Relaxed structures from a DFT study of SiMe4 adsorbed on fluorinated bixbyite In2O3(111), with 3.4 bridging F per nm²

They can include metastable forms and reference structures, such as a clean host or a free molecule. Learned potentials proposed many of the starting structures, and made any amorphous part.

A slab (C4F12H12In48O66Si), relaxed in r2SCAN+rVV10 with the first 43 atoms held:
143
Lattice="14.3236 0 0 -7.1618 12.4046 0 0 0 30" pbc="T T F"
F 4.151 0.143 5.001
F 12.12 3.526 5
F 5.206 8.733 5
F -0.077 6.39 5.285
F 1.662 9.144 5.285
F -1.592 9.274 5.285
O 3.451 6.006 5.653
O -3.689 6.41 5.653
O 0.231 12.391 5.653
O 8.844 3.03 5.839
O 5.36 3.228 5.839
O 7.274 6.145 5.839
O 10.521 0.148 5.889
O 2.026 3.216 5.889
O 8.93 9.039 5.889
In -1.907 5.341 6.19
In 3.485 8.084 6.189
In -1.586 11.382 6.19
In 3.672 1.929 6.34
In 7.034 1.99 6.258
In 10.812 2.217 6.339
In 9.079 5.097 6.258
In 5.365 5.315 6.258
In 6.994 8.256 6.339
In -0.003 8.269 6.433
In 1.715 5.209 6.535
In -3.512 8.311 6.535
In 1.789 11.287 6.535
In 0.351 2.24 6.654
In -5.401 10.977 6.654
In 5.042 11.591 6.654
O 1.878 0.639 6.799
O 12.827 1.309 6.797
O 6.772 10.455 6.797
O -0.246 4.362 7.107
O 3.502 10.012 7.106
O -3.265 10.432 7.107
O 5.278 0.785 7.202
O 11.001 4.179 7.202
O 5.2 7.438 7.201
O -1.668 7.31 7.318
O 1.661 7.307 7.317
O -0.001 10.191 7.318
O 7.312 2.25 8.326
O 5.447 4.946 8.328
O 8.714 5.209 8.326
O 10.554 1.844 8.534
O 3.479 2.339 8.534
O 7.443 8.219 8.534
O 1.932 4.872 8.707
O -3.911 8.293 8.709
O 1.972 11.643 8.707
O 0.293 2.023 8.836
O -5.56 11.134 8.836
O 5.262 11.649 8.834
In 2.058 0.866 9.15
In 5.419 1.288 9.207
In 12.539 1.351 9.152
In 10.494 4.05 9.206
In 5.562 7.065 9.207
In 6.88 10.184 9.152
In -0.002 4.142 9.318
In -3.577 10.33 9.32
In 3.573 10.336 9.308
In 7.158 4.134 9.367
In 8.757 1.205 9.459
In 3.822 4.215 9.459
In 1.778 6.918 9.473
In 8.896 6.984 9.456
In -2.061 7.401 9.479
In 0.27 10.489 9.473
O -0.299 6.247 9.797
O 1.896 9.022 9.782
O -1.605 9.537 9.804
O -1.926 3.394 9.93
O 5.179 9.039 9.931
O -3.264 12.372 9.925
O 6.883 0.054 10.114
O 10.831 5.934 10.114
O 3.761 6.423 10.124
O 5.598 3.041 10.38
O 8.887 3.329 10.379
O 6.993 6.033 10.378
O 1.661 0.965 11.297
O 12.651 0.957 11.298
O 7.16 10.479 11.297
O 9.127 0.85 11.463
O 0.25 3.936 11.533
O 3.326 4.075 11.456
O 9.018 7.487 11.457
O -3.885 10.216 11.537
O 3.627 10.661 11.515
O 1.491 6.965 11.818
O -1.89 7.621 11.813
O 0.387 10.219 11.812
In -0.363 6.038 11.995
In 2.112 9.082 11.961
In -1.757 9.692 12.01
In -1.713 3.053 12.095
In 5.359 9.398 12.098
In -3.661 12.359 12.089
In 14.32 -0.001 12.165
In 7.333 0.024 12.307
In 3.505 6.045 12.314
In 10.629 6.337 12.299
In 10.838 0.18 12.444
In 1.897 2.923 12.442
In 8.735 9.3 12.441
In 8.961 2.959 12.458
In 5.236 3.165 12.458
In 7.274 6.285 12.456
O -2.054 5.042 12.73
O -1.771 11.664 12.714
O 3.787 8.128 12.756
O 7.056 2.124 12.877
O 8.951 5.054 12.874
O 5.461 5.236 12.874
O 3.663 1.846 13.013
O 10.889 2.25 13.016
O 6.915 8.306 13.01
F 0.058 1.879 13.332
F -5.577 11.406 13.336
F 5.494 11.512 13.33
F 1.95 11.912 13.643
F 2.233 4.732 13.659
F -4.177 8.105 13.664
H -0.433 9.45 14.124
H 0.678 6.792 14.315
H -2.118 8.788 14.37
H -0.939 6.048 14.616
C -1.236 9.241 14.844
C -0.053 6.499 15.081
H -1.535 10.197 15.276
H 0.434 5.715 15.664
Si -0.548 8.003 16.086
H 1.719 9.01 16.171
H -2.755 7.162 16.817
C 0.957 8.74 16.907
C -1.87 7.554 17.321
H 0.703 9.646 17.463
H 1.411 8.035 17.607
H -2.178 8.425 17.904
H -1.518 6.794 18.021

A slab (C4F12H12In48O66Si), relaxed in r2SCAN+rVV10 with the first 43 atoms held:
143
Lattice="14.3236 0 0 -7.1618 12.4046 0 0 0 30" pbc="T T F"
F 4.151 0.143 5.001
F 12.12 3.526 5
F 5.206 8.733 5
F -0.077 6.39 5.285
F 1.662 9.144 5.285
F -1.592 9.274 5.285
O 3.451 6.006 5.653
O -3.689 6.41 5.653
O 0.231 12.391 5.653
O 8.844 3.03 5.839
O 5.36 3.228 5.839
O 7.274 6.145 5.839
O 10.521 0.148 5.889
O 2.026 3.216 5.889
O 8.93 9.039 5.889
In -1.907 5.341 6.19
In 3.485 8.084 6.189
In -1.586 11.382 6.19
In 3.672 1.929 6.34
In 7.034 1.99 6.258
In 10.812 2.217 6.339
In 9.079 5.097 6.258
In 5.365 5.315 6.258
In 6.994 8.256 6.339
In -0.003 8.269 6.433
In 1.715 5.209 6.535
In -3.512 8.311 6.535
In 1.789 11.287 6.535
In 0.351 2.24 6.654
In -5.401 10.977 6.654
In 5.042 11.591 6.654
O 1.878 0.639 6.799
O 12.827 1.309 6.797
O 6.772 10.455 6.797
O -0.246 4.362 7.107
O 3.502 10.012 7.106
O -3.265 10.432 7.107
O 5.278 0.785 7.202
O 11.001 4.179 7.202
O 5.2 7.438 7.201
O -1.668 7.31 7.318
O 1.661 7.307 7.317
O -0.001 10.191 7.318
O 7.313 2.25 8.326
O 5.447 4.946 8.328
O 8.714 5.209 8.326
O 10.554 1.844 8.534
O 3.479 2.339 8.534
O 7.443 8.219 8.534
O 1.932 4.872 8.707
O -3.911 8.293 8.709
O 1.972 11.643 8.707
O 0.293 2.023 8.836
O -5.56 11.134 8.836
O 5.262 11.65 8.834
In 2.058 0.866 9.15
In 5.419 1.288 9.206
In 12.539 1.351 9.152
In 10.494 4.05 9.206
In 5.562 7.065 9.207
In 6.88 10.184 9.153
In -0.001 4.142 9.318
In -3.577 10.33 9.32
In 3.574 10.336 9.308
In 7.159 4.134 9.367
In 8.757 1.205 9.459
In 3.823 4.215 9.459
In 1.778 6.918 9.473
In 8.896 6.984 9.457
In -2.061 7.401 9.479
In 0.27 10.489 9.473
O -0.299 6.247 9.797
O 1.896 9.022 9.782
O -1.606 9.537 9.804
O -1.926 3.394 9.93
O 5.18 9.039 9.931
O -3.264 12.372 9.925
O 6.883 0.054 10.114
O 10.831 5.934 10.114
O 3.761 6.423 10.124
O 5.598 3.041 10.38
O 8.887 3.329 10.379
O 6.993 6.033 10.378
O 1.662 0.965 11.297
O 12.651 0.957 11.298
O 7.16 10.479 11.297
O 9.127 0.85 11.463
O 0.25 3.937 11.534
O 3.326 4.075 11.456
O 9.018 7.487 11.458
O -3.885 10.217 11.536
O 3.628 10.661 11.515
O 1.491 6.965 11.818
O -1.889 7.621 11.814
O 0.387 10.219 11.81
In -0.363 6.038 11.996
In 2.112 9.082 11.961
In -1.758 9.692 12.01
In -1.713 3.054 12.095
In 5.359 9.399 12.098
In -3.661 12.359 12.089
In 14.32 -0.001 12.165
In 7.332 0.023 12.307
In 3.506 6.045 12.314
In 10.63 6.338 12.3
In 10.838 0.18 12.444
In 1.897 2.923 12.442
In 8.735 9.301 12.442
In 8.961 2.959 12.459
In 5.237 3.165 12.458
In 7.274 6.285 12.456
O -2.053 5.042 12.732
O -1.771 11.663 12.714
O 3.787 8.128 12.757
O 7.056 2.124 12.877
O 8.952 5.054 12.875
O 5.462 5.236 12.874
O 3.663 1.846 13.013
O 10.889 2.25 13.017
O 6.915 8.306 13.011
F 0.058 1.879 13.332
F -5.576 11.407 13.336
F 5.494 11.513 13.33
F 1.95 11.911 13.643
F 2.237 4.731 13.659
F -4.172 8.11 13.662
H -0.422 9.446 14.098
H 0.681 6.758 14.297
H -2.096 8.785 14.405
H -0.947 6.063 14.647
C -1.201 9.244 14.846
C -0.039 6.495 15.084
H -1.486 10.206 15.275
H 0.445 5.707 15.665
H 1.825 9.005 15.991
Si -0.456 8.029 16.078
C 1.106 8.769 16.782
H -2.62 7.231 16.975
H 0.901 9.695 17.323
C -1.7 7.632 17.408
H 1.595 8.079 17.474
H -1.964 8.523 17.981
H -1.308 6.89 18.108

A slab (C4F12H12In48O66Si), relaxed in r2SCAN+rVV10 with the first 43 atoms held:
143
Lattice="14.3236 0 0 -7.1618 12.4046 0 0 0 30" pbc="T T F"
F 4.151 0.143 5.001
F 12.12 3.526 5
F 5.206 8.733 5
F -0.077 6.39 5.285
F 1.662 9.144 5.285
F -1.592 9.274 5.285
O 3.451 6.006 5.653
O -3.689 6.41 5.653
O 0.231 12.391 5.653
O 8.844 3.03 5.839
O 5.36 3.228 5.839
O 7.274 6.145 5.839
O 10.521 0.148 5.889
O 2.026 3.216 5.889
O 8.93 9.039 5.889
In -1.907 5.341 6.19
In 3.485 8.084 6.189
In -1.586 11.382 6.19
In 3.672 1.929 6.34
In 7.034 1.99 6.258
In 10.812 2.217 6.339
In 9.079 5.097 6.258
In 5.365 5.315 6.258
In 6.994 8.256 6.339
In -0.003 8.269 6.433
In 1.715 5.209 6.535
In -3.512 8.311 6.535
In 1.789 11.287 6.535
In 0.351 2.24 6.654
In -5.401 10.977 6.654
In 5.042 11.591 6.654
O 1.878 0.639 6.799
O 12.827 1.309 6.797
O 6.772 10.455 6.797
O -0.246 4.362 7.107
O 3.502 10.012 7.106
O -3.265 10.432 7.107
O 5.278 0.785 7.202
O 11.001 4.179 7.202
O 5.2 7.438 7.201
O -1.668 7.31 7.318
O 1.661 7.307 7.317
O -0.001 10.191 7.318
O 7.312 2.25 8.327
O 5.447 4.946 8.328
O 8.714 5.209 8.326
O 10.554 1.844 8.534
O 3.479 2.339 8.534
O 7.443 8.219 8.534
O 1.932 4.873 8.708
O -3.911 8.293 8.709
O 1.971 11.643 8.707
O 0.293 2.024 8.836
O -5.56 11.134 8.836
O 5.261 11.65 8.834
In 2.058 0.866 9.15
In 5.419 1.288 9.207
In 12.539 1.351 9.152
In 10.494 4.05 9.206
In 5.562 7.065 9.207
In 6.88 10.184 9.153
In -0.002 4.142 9.318
In -3.577 10.33 9.32
In 3.573 10.337 9.309
In 7.158 4.134 9.367
In 8.757 1.205 9.46
In 3.822 4.215 9.459
In 1.778 6.918 9.473
In 8.896 6.984 9.457
In -2.061 7.401 9.479
In 0.27 10.489 9.473
O -0.299 6.247 9.797
O 1.896 9.023 9.782
O -1.606 9.537 9.804
O -1.927 3.394 9.93
O 5.179 9.039 9.931
O -3.265 12.372 9.925
O 6.883 0.054 10.114
O 10.831 5.934 10.114
O 3.761 6.423 10.124
O 5.598 3.041 10.38
O 8.887 3.328 10.379
O 6.993 6.033 10.378
O 1.661 0.965 11.297
O 12.65 0.957 11.298
O 7.16 10.48 11.297
O 9.127 0.849 11.463
O 0.25 3.937 11.533
O 3.326 4.075 11.456
O 9.018 7.487 11.458
O -3.885 10.217 11.536
O 3.627 10.661 11.515
O 1.492 6.965 11.816
O -1.889 7.621 11.814
O 0.386 10.218 11.813
In -0.363 6.039 11.996
In 2.112 9.082 11.961
In -1.758 9.692 12.01
In -1.713 3.054 12.095
In 5.358 9.398 12.098
In -3.662 12.359 12.089
In 14.32 -0.001 12.165
In 7.332 0.023 12.307
In 3.506 6.045 12.313
In 10.629 6.337 12.299
In 10.837 0.18 12.445
In 1.897 2.924 12.443
In 8.734 9.3 12.441
In 8.961 2.959 12.459
In 5.236 3.164 12.459
In 7.274 6.285 12.456
O -2.054 5.042 12.731
O -1.772 11.664 12.714
O 3.787 8.128 12.756
O 7.056 2.124 12.877
O 8.951 5.054 12.874
O 5.461 5.236 12.874
O 3.663 1.846 13.013
O 10.888 2.251 13.017
O 6.914 8.306 13.01
F 0.057 1.879 13.332
F -5.577 11.407 13.336
F 5.494 11.512 13.33
F 1.95 11.911 13.643
F 2.234 4.731 13.659
F -4.176 8.106 13.663
H -0.441 9.462 14.124
H 0.688 6.803 14.299
H -2.115 8.781 14.385
H -0.925 6.059 14.622
C -1.234 9.243 14.852
C -0.032 6.509 15.074
H -1.541 10.195 15.288
H 0.463 5.725 15.65
Si -0.512 8.014 16.084
H 1.75 9.033 16.105
H -2.691 7.154 16.879
C 1.009 8.765 16.863
C -1.797 7.561 17.357
H 0.764 9.673 17.418
H 1.484 8.068 17.556
H -2.101 8.432 17.942
H -1.417 6.809 18.053

A slab (C4F12H12In48O66Si), relaxed in r2SCAN+rVV10 with the first 43 atoms held:
143
Lattice="14.3236 0 0 -7.1618 12.4046 0 0 0 30" pbc="T T F"
F 4.151 0.143 5.001
F 12.12 3.526 5
F 5.206 8.733 5
F -0.077 6.39 5.285
F 1.662 9.144 5.285
F -1.592 9.274 5.285
O 3.451 6.006 5.653
O -3.689 6.41 5.653
O 0.231 12.391 5.653
O 8.844 3.03 5.839
O 5.36 3.228 5.839
O 7.274 6.145 5.839
O 10.521 0.148 5.889
O 2.026 3.216 5.889
O 8.93 9.039 5.889
In -1.907 5.341 6.19
In 3.485 8.084 6.189
In -1.586 11.382 6.19
In 3.672 1.929 6.34
In 7.034 1.99 6.258
In 10.812 2.217 6.339
In 9.079 5.097 6.258
In 5.365 5.315 6.258
In 6.994 8.256 6.339
In -0.003 8.269 6.433
In 1.715 5.209 6.535
In -3.512 8.311 6.535
In 1.789 11.287 6.535
In 0.351 2.24 6.654
In -5.401 10.977 6.654
In 5.042 11.591 6.654
O 1.878 0.639 6.799
O 12.827 1.309 6.797
O 6.772 10.455 6.797
O -0.246 4.362 7.107
O 3.502 10.012 7.106
O -3.265 10.432 7.107
O 5.278 0.785 7.202
O 11.001 4.179 7.202
O 5.2 7.438 7.201
O -1.668 7.31 7.318
O 1.661 7.307 7.317
O -0.001 10.191 7.318
O 7.312 2.252 8.326
O 5.444 4.948 8.329
O 8.712 5.209 8.325
O 10.554 1.844 8.536
O 3.478 2.339 8.534
O 7.443 8.219 8.534
O 1.933 4.872 8.707
O -3.913 8.293 8.707
O 1.972 11.643 8.708
O 0.294 2.022 8.836
O -5.559 11.135 8.836
O 5.262 11.65 8.834
In 2.059 0.865 9.152
In 5.418 1.29 9.206
In 12.539 1.351 9.154
In 10.493 4.048 9.206
In 5.559 7.065 9.208
In 6.88 10.184 9.153
In 0 4.14 9.317
In -3.576 10.331 9.319
In 3.574 10.336 9.309
In 7.157 4.136 9.367
In 8.756 1.205 9.46
In 3.822 4.215 9.461
In 1.778 6.919 9.471
In 8.895 6.983 9.456
In -2.064 7.401 9.476
In 0.271 10.491 9.474
O -0.294 6.247 9.794
O 1.901 9.017 9.785
O -1.606 9.54 9.799
O -1.925 3.395 9.932
O 5.181 9.04 9.932
O -3.262 12.373 9.928
O 6.882 0.06 10.115
O 10.828 5.931 10.111
O 3.756 6.425 10.129
O 5.596 3.044 10.379
O 8.885 3.328 10.379
O 6.991 6.034 10.377
O 1.664 0.964 11.298
O 12.652 0.959 11.3
O 7.162 10.48 11.297
O 9.129 0.851 11.464
O 0.253 3.937 11.534
O 3.324 4.076 11.457
O 9.016 7.486 11.459
O -3.883 10.217 11.533
O 3.63 10.662 11.516
O 1.479 6.971 11.849
O -1.899 7.616 11.783
O 0.391 10.229 11.785
In -0.371 6.039 11.985
In 2.112 9.088 11.966
In -1.757 9.685 12.006
In -1.71 3.056 12.099
In 5.362 9.399 12.098
In -3.656 12.355 12.092
In 14.322 -0.001 12.165
In 7.333 0.02 12.305
In 3.504 6.047 12.318
In 10.631 6.338 12.298
In 10.839 0.181 12.445
In 1.9 2.919 12.442
In 8.739 9.301 12.441
In 8.961 2.958 12.458
In 5.238 3.166 12.459
In 7.275 6.286 12.456
O -2.049 5.047 12.738
O -1.768 11.648 12.731
O 3.789 8.129 12.754
O 7.056 2.122 12.876
O 8.953 5.054 12.873
O 5.462 5.237 12.874
O 3.668 1.843 13.01
O 10.89 2.253 13.016
O 6.918 8.307 13.012
F 0.061 1.88 13.333
F -5.572 11.407 13.335
F 5.496 11.514 13.331
F 1.951 11.909 13.642
F 2.254 4.727 13.666
F -4.151 8.122 13.651
H -0.328 8.853 13.767
H 0.582 6.021 14.544
H -1.959 8.636 14.516
C -0.935 8.993 14.671
H -0.943 10.057 14.917
H -1.123 5.872 15.065
H 2.245 8.341 15.117
C -0.119 6.174 15.376
Si -0.058 7.944 15.975
H 0.211 5.47 16.145
C 1.715 8.529 16.057
H 1.778 9.6 16.263
H 2.273 8.006 16.838
H -1.971 7.818 17.542
C -0.928 8.136 17.613
H -0.917 9.175 17.947
H -0.448 7.532 18.385

A slab (C4F12H12In48O66Si), relaxed in r2SCAN+rVV10 with the first 43 atoms held:
143
Lattice="14.3236 0 0 -7.1618 12.4046 0 0 0 30" pbc="T T F"
F 4.151 0.143 5.001
F 12.12 3.526 5
F 5.206 8.733 5
F -0.077 6.39 5.285
F 1.662 9.144 5.285
F -1.592 9.274 5.285
O 3.451 6.006 5.653
O -3.689 6.41 5.653
O 0.231 12.391 5.653
O 8.844 3.03 5.839
O 5.36 3.228 5.839
O 7.274 6.145 5.839
O 10.521 0.148 5.889
O 2.026 3.216 5.889
O 8.93 9.039 5.889
In -1.907 5.341 6.19
In 3.485 8.084 6.189
In -1.586 11.382 6.19
In 3.672 1.929 6.34
In 7.034 1.99 6.258
In 10.812 2.217 6.339
In 9.079 5.097 6.258
In 5.365 5.315 6.258
In 6.994 8.256 6.339
In -0.003 8.269 6.433
In 1.715 5.209 6.535
In -3.512 8.311 6.535
In 1.789 11.287 6.535
In 0.351 2.24 6.654
In -5.401 10.977 6.654
In 5.042 11.591 6.654
O 1.878 0.639 6.799
O 12.827 1.309 6.797
O 6.772 10.455 6.797
O -0.246 4.362 7.107
O 3.502 10.012 7.106
O -3.265 10.432 7.107
O 5.278 0.785 7.202
O 11.001 4.179 7.202
O 5.2 7.438 7.201
O -1.668 7.31 7.318
O 1.661 7.307 7.317
O -0.001 10.191 7.318
O 7.285 2.258 8.359
O 5.451 4.962 8.368
O 8.73 5.235 8.357
O 10.521 1.838 8.536
O 3.482 2.351 8.582
O 7.476 8.218 8.571
O 1.925 4.89 8.746
O 1.949 11.642 8.712
O 0.284 2.024 8.834
O -3.883 8.271 8.75
O -5.546 11.121 8.842
O 5.237 11.653 8.824
In 2.048 0.862 9.14
In 12.531 1.353 9.123
In 6.856 10.204 9.084
In 5.407 1.303 9.216
In 10.459 4.01 9.18
In 5.612 7.078 9.194
In -0.039 4.166 9.307
In -3.559 10.325 9.297
In 3.556 10.331 9.296
In 7.153 4.157 9.389
In -2.005 7.337 9.413
In 8.732 1.193 9.466
In 3.802 4.226 9.539
In 1.758 6.923 9.494
In 8.927 7.001 9.543
In 0.264 10.482 9.456
O 1.865 9.024 9.828
O 12.354 3.392 9.921
O 5.176 9.048 9.921
O -1.588 9.437 9.872
O -3.255 12.353 9.949
O -0.294 6.267 10.001
O 10.871 5.917 10.114
O 3.801 6.445 10.098
O 6.842 0.02 10.155
O 5.554 3.08 10.428
O 8.867 3.356 10.419
O 7.082 6.096 10.438
O 7.131 10.539 11.22
O 1.668 0.939 11.306
O 12.616 0.931 11.274
O 0.257 3.789 11.414
O 9.088 0.857 11.479
O 3.587 10.693 11.492
O 3.295 4.2 11.647
O -3.865 10.208 11.57
O 9.238 7.465 11.711
O 1.636 6.945 11.887
O 0.359 10.215 11.912
In 2.106 9.107 12.001
In -1.738 9.804 11.977
In -1.701 2.996 12.061
In 5.354 9.484 12.062
In -3.659 12.385 12.106
In 14.292 0.025 12.157
In 10.674 5.98 12.213
In 3.712 6.209 12.227
F -2.007 7.713 12.175
In 8.633 9.409 12.248
In 0.01 5.758 12.344
In 7.316 0.027 12.358
In 10.82 0.188 12.44
In 1.863 2.857 12.429
In 8.929 2.895 12.484
In 5.233 3.187 12.514
In 7.339 6.298 12.525
O -1.904 5.013 12.758
O 3.846 8.237 12.789
O -1.798 11.688 12.832
O 7.021 2.111 12.934
O 5.528 5.273 12.927
O 6.943 8.35 12.94
O 3.646 1.868 13.041
O 10.888 2.258 13.013
O 8.964 4.981 12.965
F -0.014 1.833 13.346
F -5.627 11.38 13.331
F 5.495 11.474 13.318
F 1.244 4.473 13.715
F 1.959 11.937 13.675
H -2.084 6.65 14.502
O -0.034 6.858 14.546
H 2.939 5.514 14.739
H 3.163 7.303 14.684
H -1.498 8.328 14.735
C -1.338 7.276 14.986
C 2.807 6.455 15.276
Si 1.059 6.668 15.853
H -1.448 7.161 16.066
H 0.525 4.307 16.227
H 3.446 6.408 16.163
H 1.213 9.118 16.179
C 0.499 5.204 16.849
C 0.992 8.262 16.823
H -0.511 5.314 17.247
H 0.037 8.451 17.316
H 1.758 8.242 17.602
H 1.169 5.048 17.699
